amorphous SiO2 bearing 4.1 OH groups per square nanometer, intact adsorbed SiH(NMe2)3, adsorbate coverage of 0.69 per nm² by r2SCAN on r2SCAN+rVV10 geometries (remark: one small patch, and a learned potential made the glass; the surface is metastable, as it has a lower form) → adsorbate-induced vacuum level shift relative to the adsorbate-free surface -0.63 eV